| Compound | Space group | Case | Functional | Remark | Smallest-magnitude principal value of the ³¹P hyperfine tensor [MHz] | ³¹P A-tensor principal component of second-largest magnitude [MHz] | Largest-magnitude eigenvalue of A(³¹P) [MHz] |
|---|---|---|---|---|---|---|---|
| zinc-blende GaP | F-43m | Mg on Ga's site next to Zn on Ga's site, charge -1, spin 1/2, about Cs symmetry, nucleus: P with 4 Ga at 2.36 to 2.37 Å, 7.54 Å from the atom with the most spin | HSE06 | probably depends on the cell's size; the isotropic part lacks core polarization | 0.63 | 1.18 | 39.9 |